SrGeN2 in I-42d, No. 122 was studied in DFT-PBEsol, where its electron band mass equals 0.28 m0.
Within DFT-PBEsol, KGaGeS4 in I-4 is found to have an electron band mass of 0.47 m0.
Within DFT-PBEsol, SiZr2TiO8 in Cmm2, No. 35 (remark: doubtful) is found to have an electron band mass of 1.58 m0.
Zn2PBr in I-42d was studied in PBEsol+U, where its electron band mass equals 0.16 m0.
CaPbF6 in R-3, No. 148 was studied in mBJ, where its electron band mass equals 2.15 m0.
Within TASK, CdZn3S3Se in R3m, No. 160 is found to have an electron band mass of 0.22 m0.
Within DFT-PBEsol, CdZn4S5 in R3m, No. 160 is found to have an electron band mass of 0.16 m0.
Within SCAN+rVV10, Ga3Al2As2Sb3 in R3m is found to have an electron band mass of 0.05 m0.